Crystal, Case, Method, Remark, "E_v-referenced -1/-2 charge-state transition energy at -2% biaxial strain in the (001) plane, most favourable orientation [eV]"
gallium(III) arsenide, "V_Ga–S_As pair, in its lowest form at each charge", HSE06, it may have changed its form, 0.481